Calculated properties

[r2SCAN] amorphous InGaZnO4 of low density (5.53 g/cm³), O atom (bonded to 4 In; to 3 In and 1 Zn without the defect; 2.81 Å from the defect) at interstitial H (charge -1; as a hydroxyl; nearest metals Zn at 2.3 Å, In at 2.6 Å, Zn at 2.9 Å, In at 2.9 Å and Ga at 2.9 Å) (remark: such values missed their lab check; a learned potential made the glass; metals trap two of the electrons, and in HSE06 such forms are almost never as stable as charge +1): quadrupole coupling C_Q of ¹⁷O = 2.36 MHz, field-gradient asymmetry η = 0.70